DFT results

MnS2Zr6 (#157), neutral Mn-on-S antisite, 27-atom supercell, referenced to the pure elements; r²SCAN (remark: doubtful: it includes the strain energy of another functional's geometry); defect formation energy 4.24 eV